Computed values

With DD-RSH-CAM with spin-orbit coupling, we obtain for BiIn2O3F3 [P21/c] a calculated lowest direct band-to-band transition energy minus band gap in DD-RSH-CAM of 0.00 eV.